r²SCAN gives B4 Ti1 V3 (space group Cm, #8) a formation energy of -0.90 eV/atom.

PBEsol predicts that the Au1 Cu3 Pd2 (110) surface (space group P4/mmm, #123) (8.6-Å-thick slab) has a surface energy of 1.58 J/m2.

PBEsol gives the Cd6 S1 Se5 (10-10) surface (space group P31m, #157) (12.8-Å-thick slab) an electron affinity of 4.48 eV.

LDA gives As1 Ir4 S4 Sb3 (space group R3, #146) a hole mass (harmonic mean over directions) of 0.464 m_e.

r2SCAN+SOC gives Au1 Nb8 (space group I4/mmm, #139) a density of states within about 0.2 eV of the Fermi level of 0.833 states/eV per atom.

SCAN predicts that Sb substituting for Ge in Ni2Ge (space group P63/mmc) (1 in 12) has a density of states within about 0.4 eV of the Fermi level of 0.561 states/eV per atom.

PBEsol predicts that a neutral O interstitial in HgSb2 (space group P-3m1) (27-atom cell) has a density of states within about 0.4 eV of the Fermi level of 0.345 states/eV per atom.

r2SCAN+SOC gives a neutral vacancy on the Sn sublattice (V_Sn) in Au3 In4 Sn2 (space group P-3m1, #164) (36 atoms/cell) a density of states within about 0.4 eV of the Fermi level of 0.362 states/eV per atom.

TASK predicts that Ba1 Ga2 Ge1 Mn1 (space group P2/m, #10) has a density of states within about 0.4 eV of the Fermi level of 0.353 states/eV per atom.

HSEsol gives Fe substituting for Pt in a sheet of PtS2 (8.33% Fe) (remark: doubtful) an electron affinity of 5.03 eV.

LDA gives clinopyroxene NaFeGe2O6 (remark: not the ground state) a net magnetic moment of 0.50 μB/atom.

LDA predicts that a neutral vacancy on the Ge sublattice (V_Ge) (site 2 of 5) in Ge11 Sn1 (space group C222, #21) (24 atoms/cell) has a density of states within about 0.4 eV of the Fermi level of 0.229 states/eV per atom.

PET-MAD-S 1.6 (machine-learned potential) predicts that In at the Ge position (In_Ge) in Ge1 O6 Sn2 Zn1 (space group R3, #146) (on 1 of 4 sublattice sites) has a substitution energy of -2.69 eV.

Measurements on RbCdF3 (Pm-3m) find a = 4.399 Å (cubic perovskite). r²SCAN predicts that cubic rubidium cadmium fluoride (space group Pm-3m, #221) has a lattice constant a of 4.428 Å.

LDA gives Al4 As4 Ga1 In1 Sb2 (space group Cm, #8) a calculated band gap of 0.25 eV.

r2SCAN+SOC predicts that Ag1 Cu5 Zn4 (space group P4/mmm, #123) (remark: doubtful: it includes the strain energy of another functional's geometry) has a formation energy of -0.06 eV/atom.

PBEsol gives the Bi1 In4 (010) surface (space group C2/m, #12) (7.0-Å-thick slab) a work function of 4.04 eV.

HSE06 gives a neutral Pd interstitial in Pd2AuSe3 (space group P-3m1) (36-atom cell) a density of states within about 0.4 eV of the Fermi level of 0.243 states/eV per atom.

HSE06 predicts that the Hf1 Si3 Ta4 (101) surface (space group I4/mcm, #140) (9.0-Å-thick slab) has a density of states within about 0.2 eV of the Fermi level of 0.360 states/eV per atom.

HSE06 gives As1 Mg2 P1 Sr1 (space group Cmmm, #65) a calculated band gap of 1.08 eV.

HSE06 gives Pd3 Pt4 Ru1 (space group I4/mmm, #139) a density of states within about 0.2 eV of the Fermi level of 1.048 states/eV per atom.

PBEsol gives the Fe1 Mg1 Sc2 (110) surface (space group P4/mmm, #123) (4.4-Å-thick slab) a work function of 3.17 eV.

r²SCAN predicts that Mn at the Co position (Mn_Co) (12-fold site) in Al5 Co4 Si1 (space group P-1, #2) (on 1 of 12 sublattice sites) has a density of states within about 0.4 eV of the Fermi level of 0.498 states/eV per atom, a spin polarisation near the Fermi level of -1.05 %, a net spin moment of the cell of 3.486 μB and a largest spin moment on one atom of 3.264 μB.

optPBE-vdW predicts that Si at the Ga position (Si_Ga) (site 1 of 2) in Al1 Ga1 In1 P3 (space group Pm, #6) (on 1 of 4 sublattice sites) (remark: doubtful) has a substitution energy of 1.44 eV.